Simulation summary

r²SCAN+D3(BJ) predicts that orthorhombic AuF2 (space group Cmce, no. 64) has a DOS near EF (about ±0.2 eV) of 0.450 states/eV per atom.
GGA-PBEsol predicts that hexagonal CuMgSb (space group P63mc, no. 186) has a DOS near EF (about ±0.2 eV) of 0.142 states/eV per atom, a G_VRH of 34.05 GPa, a Young's modulus (Voigt–Reuss–Hill average) of 88.37 GPa, an elastic constant C11 of 125.5 GPa, an elastic constant C12 of 69.57 GPa and an elastic constant C13 of 34.98 GPa.
r²SCAN predicts that the (11-20) surface plane of hexagonal AuGaHf4N2 (space group P-6m2, no. 187) (8.0 Å thick film) (remark: doubtful: the k-mesh, or the interpolation on it, may be too coarse) has a DOS near EF (about ±0.2 eV) of 0.555 states/eV per atom.
SOGGA gives the (10-10) surface plane of hexagonal PtSnY (space group P-62m, no. 189) (12.9 Å thick film) a DOS near EF (about ±0.2 eV) of 0.550 states/eV per atom.